{"compound": "SiH₃Cl* → SiH₂Cl* + H* over Si-terminated CoSi₂(111) in the presence of 6.3 CH₂CHCH₂ per nm²", "system": "slab cell with a surface area of 1.12 nm²", "method": "harmonic transition-state theory on rev-vdW-DF2", "remark": "this method missed its lab check on clean surfaces' barriers; the surface itself rearranges; the layer rearranges into a higher form than its reference, and a lower one may exist; the barrier may be too high, as the path starts above the reactants' lowest state; the search may have missed a lower arrangement of the layer; a lower path may have been missed; DFT didn't follow the whole path", "log10 of the backward rate constant in s⁻¹ (300 °C, per site at unit coverages)": -0.1}
{"compound": "m-zirconium oxide", "system": "substitutional nitrogen impurity at the oxygen site complexed with a substitutional aluminum impurity at the zirconium site, charge +2, at a 3-fold site of O, C1 symmetry, atom: the defect's N, with 2 O, 1 Al and 1 Zr as neighbours", "method": "r2SCAN", "single-atom (Einstein) wavenumber (stiffest axis, with all other atoms held) [cm-1]": 809, "single-atom (Einstein) wavenumber (middle axis, with all other atoms held) [cm-1]": 603, "single-atom (Einstein) wavenumber (softest axis, with all other atoms held) [cm-1]": 543}
{"compound": "silicon carbodiimide nitride", "space_group": "Aea2", "system": "substitutional iron impurity at the carbon site", "method": "HSE06", "remark": "this method missed its lab check", "highest stable charge [e]": 1}
{"compound": "amorphous InGaZnO₄ generated with a cooling rate of 270 K/ps", "system": "In atom (bonded to 5 O; 3.80 Å from the defect) at interstitial H (charge +1; as a hydroxyl; nearest metals Zn at 2.3 Å, Zn at 2.6 Å, In at 2.7 Å, Ga at 2.7 Å and Zn at 2.7 Å)", "method": "r2SCAN", "remark": "not checked against measurements; a learned potential made the glass; without the cell's charged background, about 0.2 eV higher per unit of positive charge; with the core hole its sign may differ", "initial-state In 1s binding-energy shift (relative to its element's mean in the defect-free film) [eV]": 0.03, "initial-state In 1s binding-energy shift (relative to the same atom without the defect) [eV]": 0.22}
{"compound": "diamond cubic Si", "space_group": "Fd-3m", "system": "Pt on Si's site next to Te on Si's site, charge 0, atom: Si with 1 Pt at 2.31 Å and 3 Si at 2.32 to 2.33 Å, 2.3 Å from the defect", "method": "PBEsol ΔSCF on r²SCAN geometries", "remark": "such values missed their lab check; the ground state's spin is unsure; one k-point can split like atoms by about 0.3 eV; the frozen core may make Si's shifts 10 to 20% too large", "core-level Si 2p binding-energy shift (relative to the perfect crystal) [eV]": -0.68}
{"compound": "bare rutile GeO2(110)", "system": "etch step *OH + *OH → *O + H2O(g) (H2O forming from OH and a neighbouring OH; once the site has reacted with 2 HCl), 1.07 nm² cell", "method": "r²SCAN+rVV10", "remark": "sensitive to the slab's thickness", "O-H distance at the transition state (a bond that the reaction forms) [Å]": 1.27, "O-H distance at the transition state (a bond that the reaction breaks) [Å]": 1.23, "O-Ge distance at the transition state (a bond that the reaction breaks, shorter of two) [Å]": 1.94, "O-Ge distance at the transition state (a bond that the reaction breaks, longer of two) [Å]": 2.83, "lower bound on the transition state's imaginary frequency [cm-1]": 1382}
{"compound": "SiO₂(101) (α-cristobalite, 4.9 single silanols/nm²)", "system": "band of the O-H stretch of weakly hydrogen-bonded OH bonded to Hf and Si (mixed with the O-H stretch of hydrogen-bonded OH bonded to Si; one mode per cell) at the reacting site after the step O-HfCl3* + glycol → O-HfCl2(OCH2CH2OH)* + HCl (earlier: HfCl4 binds at O-H and loses Cl as HCl), 1.6 nm² per periodic cell", "method": "rev-vdW-DF2", "remark": "not checked against measurements; the product may have lower forms", "infrared intensity (per cell, field normal to the surface) [km/mol]": 0.0}
{"compound": "β-trisilicon tetranitride", "space_group": "P6₃/m", "system": "nitrogen vacancy complexed with a substitutional boron impurity at the silicon site, at the N site with 3 Si neighbors (average distance 1.73 Å), spin moment 1 μB in the -1 charge state and 0 μB in the -2 charge state", "method": "HSE06", "remark": "one charge is never the lowest (negative U); the pair isn't bound at some charges", "mass-weighted displacement ΔQ between the charge states (-1/-2) [amu^½ Å]": 5.73, "largest displacement of an atom between the charge states (-1/-2) [Å]": 0.82}